Q: What does r²SCAN give for the (010) surface of Sr2SbSnP [P21/m] (13.2 Å film)?
A: The ionization energy is 3.89 eV.

Task: estimate the r²SCAN result for Ta substituting for Al in Al [Fm-3m] (3.7% Ta).
Answer: density of states within about 0.4 eV of the Fermi level 0.406 states/eV per atom